First-principles data

MACE-MPA-0 (machine-learned potential) gives C substituting for N (next to 1 Ga and 3 In) in InGaN2 (R3m) (1 in 14) a substitution energy of 2.13 eV. PET-OMat-S (machine-learned potential) predicts that neutral antisite sulfur on the carbon sublattice in trigonal Y4CNS2 (P-3m1, No. 164) (32-atom cell, from the pure elements) has a defect formation energy of -2.73 eV. DFT-HSE06 predicts that monoclinic Ru2Co3Ni2(010) surface (Cm, No. 8) (3.6 Å film) (remark: doubtful: it includes the strain energy of another functional's geometry) has a surface energy of 2.00 J/m². rVV10 predicts that a neutral Se vacancy (site 2 of 4) in WVS2Se2 (P1) (24-atom cell) has a density of states within about 0.4 eV of the Fermi level of 0.505 states/eV per atom.